Simulation summary

According to rev-vdW-DF2//r2SCAN+rVV10, the reaction Mo(CO)6 → Mo(CO)5* + CO* at a full inhibitor layer of ethanol (bound by EtOH → C2H5O* + ½ H2; 6.7 per nm²), less one molecule per cell, on clean W(110) (simulation cell cross-section 1.48 nm²) (remark: not checked against measurements; the inhibitors move aside, over an unknown barrier; the reference layer relaxed to a lower form; the top may be a constrained point on the way into the layer) has a saddle-point energy relative to the isolated reactants of 2.03 eV and an increase in TS energy caused by the inhibitor, relative to the uninhibited surface, each at its best site of 6.87 eV.

At the r2SCAN+rVV10 level, the reaction O-H* + Ru(acac)2(CO)2 → O-Ru(acac)(CO)2* + Hacac (Ru(acac)2(CO)2 = bis(acetylacetonato)dicarbonylruthenium) at a full inhibitor layer of (dimethylamino)trimethylsilane (bound by SiMe3(NMe2) + H* → SiC3H9* + C2H7N; 2.8 per nm²) on amorphous SiO2 with 4.1 OH per nm² (1.45 nm² cell) (remark: not checked against measurements; from a constrained structure, not a true saddle; one patch of a glass that a learned potential made; the slab has a lower form) shows a saddle-point energy relative to the isolated reactants of 3.11 eV, an energy barrier with respect to the adsorbed state of 3.91 eV and an increase in TS energy caused by the inhibitor, relative to the uninhibited surface, each at its best site of 3.32 eV.